First-principles data

- Ag5PS4I2 [Amm2], +2% biaxial strain in the (001) plane: GGA-PBEsol longest I–neighbour distance in the first coordination sphere 3.168 Å, lattice strain Δd/d0 of the (001) planes -3.357 %
- Pb2Cs2Br5I [Cmmm, no. 65], +1.6% isotropic strain within the (010) plane: GGA-PBEsol longest I–neighbour distance in the first coordination sphere 3.117 Å, lattice strain Δd/d0 of the (010) planes -0.415 %
- beta-BiI [C2/m, no. 12], ε_[100] = +1.5%, uniaxial: r2SCAN+D3(BJ) longest I–neighbour distance in the first coordination sphere 3.125 Å
- SbSeI [Pnma, no. 62], ε_[100] = -0.5%, uniaxial: PBE+D3(BJ) longest I–neighbour distance in the first coordination sphere 3.154 Å, average lateral strain 0.130 %